Computed values

When a surface Ga atom (bonded to 4 O, and to O of the adsorbate; 1.9 Å below the adsorbate-free surface's top heavy atom) beside the adsorbed product of the step OH* + H2O2 → OOH* + H2O on OH-terminated β-Ga2O3(010) with 5.8 terminal and 5.8 bridging hydroxyls per nm² (at a coverage of 0.73/nm²) is calculated with r2SCAN ΔSCF on r2SCAN+rVV10 geometries (remark: its lab check passed, but had no case like this; its calibration, in a metal, may not carry over; the product may have lower forms), the core-level Ga 2p3/2 binding energy (from the vacuum level of the adsorbate-free surface, calibrated to one measured line) is 1122.53 eV.